| Crystal | Case | Functional | Remark | log10 of the forward rate constant in s⁻¹ at 200 °C | log10 of the forward rate constant in s⁻¹ at 300 °C | log10 of the forward rate constant in s⁻¹ at 400 °C | log10 of the reverse rate coefficient in s⁻¹ per surface site at 300 °C, for unit coverages of the reacting species |
|---|---|---|---|---|---|---|---|
| reaction Al(dmap)(CH3)* → Al(dmap)* + CH3* on Al-terminated NiAl(100) | dmap: 1-dimethylamino-2-propoxide | harmonic transition-state theory on r2SCAN+rVV10//rev-vdW-DF2 | the same calculation in rev-vdW-DF2 missed its lab check on barriers; no saddle was found on the path | 12.1 | 12.2 | 12.4 | 7.2 |